Simulation summary

1. splitting of CCH₂CHCH(O)CHC* into co-products CHCH(O)CHC* and CH₂C* on the (0001) face of ruthenium: rev-vdW-DF2 breaking C–C bond length in the transition state 1.98 angstrom, magnitude of the imaginary frequency at the transition state in the rigid-slab approximation 217 cm⁻¹, Q_ads^TS (Bader, net) -1.64 e, ΔZPE‡ (forward) -0.05 eV
2. splitting of CHCHC* into co-products CHC* and CH* on the (321) face of molybdenum: rev-vdW-DF2 breaking C–C bond length in the transition state 1.87 angstrom, magnitude of the imaginary frequency at the transition state in the rigid-slab approximation 386 cm⁻¹, Q_ads^TS (Bader, net) -2.04 e, ΔZPE‡ (forward) -0.11 eV